Simulation summary

amorphous InGaZnO4 (cooled at 3 K/ps), Ga atom (with a share of the trapped electrons; neighbours O at 1.88, 1.88 and 1.97 Å; nearest metal Zn at 2.51 Å; 1.41 Å from the defect) at an O vacancy (charge 0; the missing O was bonded to 2 Ga and 1 Zn; nearest metals Ga at 1.4 Å, Zn at 1.4 Å, Ga at 2.1 Å, Zn at 3.5 Å and Zn at 3.6 Å)
functional: r²SCAN
remark: not checked against measurements; a learned potential made the glass; with the core hole its sign may differ
initial-state Ga 1s binding-energy shift (relative to its element's mean in the defect-free film): -0.41 eV
initial-state Ga 1s binding-energy shift (relative to the same atom without the defect): -0.04 eV

amorphous In-Ga-Zn oxide (In:Ga:Zn = 2:1:3), Ga atom (bonded to 5 O; 2.45 Å from the defect) at interstitial H (charge -1; as a hydroxyl; nearest metals Ga at 2.4 Å, Zn at 2.5 Å, Zn at 2.5 Å, In at 2.5 Å and Zn at 2.6 Å)
functional: r²SCAN
remark: not checked against measurements; a learned potential made the glass; it may ionize in a larger cell; metals trap two of the electrons, and in HSE06 such forms are almost never as stable as charge +1; includes a lasting rearrangement of the glass; without the cell's charged background, about 0.2 eV higher per unit of positive charge; with the core hole its sign may differ
initial-state Ga 1s binding-energy shift (relative to its element's mean in the defect-free film): 0.13 eV
initial-state Ga 1s binding-energy shift (relative to the same atom without the defect): 0.22 eV